{"compound": "a-InGaZnO4 at a low density of 4.75 g/cm³", "system": "Ga atom (bonded to 4 O; 3.83 Å from the defect) at an O vacancy holding one H (charge -1; as H on metal; the missing O was bonded to 2 In and 1 Ga; nearest metals Ga at 1.8 Å, In at 2.2 Å, Zn at 2.7 Å, Ga at 3.0 Å and In at 3.2 Å)", "method": "DFT-r2SCAN", "remark": "not checked against measurements; a learned potential made the glass; it may ionize in a larger cell; metals trap two of the electrons, and in HSE06 such forms are almost never as stable as charge +1; without the cell's charged background, about 0.2 eV higher per unit of positive charge; with the core hole its sign may differ", "initial-state ΔBE(Ga 1s) vs. the Ga mean in the defect-free film [eV]": -0.40, "initial-state ΔBE(Ga 1s) vs. the same atom without the defect [eV]": 0.13}